We ran r2SCAN on the Si-terminated fluorite NiSi2(111) / about 10 Å of melt-quenched TaN / Si-terminated fluorite NiSi2(111) junction (lowest-energy of 3 small structures, listed bottom→top, close-packed directions aligned, lower and upper leads twinned) (remark: a learned potential made the glass) and found that its net charge per unit area of the bottom NiSi2 from Bader analysis is -3.2 e/nm², its electrons lost per unit area by the TaN (Bader analysis, negative if gained) is 3.3 e/nm² and its net Bader charge per area σ_Bader of the upper NiSi2 is 0.0 e/nm².